{"compound": "corundum (Al2O3)", "system": "O vacancy (VO), charge -1, spin 1/2, about C1 symmetry, nucleus: Al with 3 O at 1.92 to 2.03 Å, 2.68 Å from the atom with the most spin", "method": "DFT-HSE06", "remark": "this charge is never the stable one", "²⁷Al nuclear quadrupole coupling constant (NQCC) [MHz]": 11.5, "quadrupole asymmetry parameter": 0.72, "N↑ − N↓ in the atom's Voronoi cell [electrons]": 0.218, "s-projected spin magnetization within the atom's PAW sphere [electrons]": 0.001, "net p-electron spin within the atom's projector augmented-wave sphere [electrons]": 0.064, "d-projected spin magnetization within the atom's PAW sphere [electrons]": 0.026}